Simulation summary

1. monoclinic ZnWO4(001), 12.3 Å thin film: MS2 electron affinity 5.0 eV
2. ordered SnSe0.5S1.5 in P-3m1, #164, atomically thin sheet, layer number N = 1: r2SCAN+rVV10 electron affinity 5.3 eV
3. HgZnSSe in R3m, (11-20) surface, 6.1 Å film: GGA-PBEsol electron affinity 4.4 eV
4. SnGeSiN4 in P21/m, (010) surface, 6.2 Å film: GGA-PBE electron affinity 5.0 eV
5. SnSb2Te4 in R-3m, #166, atomically thin sheet, layer number N = 1: rSCAN electron affinity 4.2 eV
6. CaCl2-type CaBr2(001), 6.5 Å thin film: GGA-PBEsol electron affinity 2.1 eV
7. NaSbO2 in C2/c, (001) surface, 4.4 Å film: vdW-DF-cx electron affinity 2.2 eV
8. InI(001) in Cmcm, #63, 11.7 Å thin film: DFT-LDA electron affinity 3.8 eV